chalcopyrite ZnSnP2 (I-42d), (213) surface
functional: r2SCAN meta-GGA
remark: may be polar
surface energy: 0.98 J/m²

Mg3Ni3MnO8 (C2/m), (010) surface
functional: r²SCAN+U
surface energy: 1.16 J/m²

YPt2Si (Pnma), (110) slab
functional: r2SCAN meta-GGA
surface energy: 1.48 J/m²

Zn5In2Te8 (I-4m2), (301) slab
functional: r²SCAN+rVV10
remark: may be polar
surface energy: 0.49 J/m²

P4O7Se (P2_1/c), (10-1) slab
functional: r²SCAN+rVV10
surface energy: 0.12 J/m²

GdZnAlGe2 (P3m1), (10-11) surface
functional: r2SCAN meta-GGA
surface energy: 0.72 J/m²

SrZr(BO3)2 (R-3), (10-17) slab
functional: r2SCAN meta-GGA
remark: perhaps lowered by a distortion
surface energy: 0.79 J/m²

ScAsTe (Pnma), (210) surface
functional: r²SCAN+rVV10
surface energy: 0.86 J/m²

SnGe3Te4 (R3m), (21-31) slab
functional: r²SCAN+rVV10
surface energy: 0.42 J/m²

Ba2SrTeO6 (R-3), (10-11) slab
functional: r2SCAN meta-GGA
remark: perhaps lowered by a distortion
surface energy: 1.08 J/m²

HfCoGe (Pnma), (201) slab
functional: r2SCAN meta-GGA
surface energy: 2.16 J/m²

Ag6SbF12 (R-3), (10-11) slab
functional: r2SCAN meta-GGA
surface energy: 0.27 J/m²

Ca5Sb3 (P63/mcm), (10-12) surface
functional: r²SCAN+rVV10
surface energy: 0.68 J/m²

iron(III) antimonate (I4_1md), (310) slab
functional: r2SCAN meta-GGA
remark: may be polar
surface energy: 1.39 J/m²

CaB4 (P4/mbm), (101) surface
functional: r2SCAN meta-GGA
surface energy: 2.13 J/m²

Au2RhIn (P4/mmm), (111) slab
functional: r2SCAN meta-GGA
surface energy: 1.08 J/m²

Hf2Zr6Pd3Ag (P4/mmm), (110) slab
functional: r2SCAN meta-GGA
surface energy: 1.87 J/m²

Ni3Sn4 (C2/m), (001) surface, no spin
functional: DFT (PBEsol)
surface energy: 1.08 J/m²

YAl3N4 (P-43m), (210) surface
functional: r2SCAN meta-GGA
remark: perhaps lowered by a distortion
surface energy: 1.81 J/m²

ErNiGeSi2 (Cmmm), (131) slab, spin-restricted
functional: r2SCAN meta-GGA
surface energy: 1.27 J/m²

KBaP (P-62m), (10-11) slab
functional: r2SCAN meta-GGA
surface energy: 0.38 J/m²

lithium zinc thiophosphate (I-4), (112) slab
functional: r2SCAN meta-GGA
surface energy: 0.39 J/m²

SrPt2B (P6_222), (21-31) slab
functional: r2SCAN meta-GGA
surface energy: 1.16 J/m²

SrNiPdBi2 (P2_1/m), (100) slab, spin-restricted
functional: r2SCAN meta-GGA
surface energy: 0.61 J/m²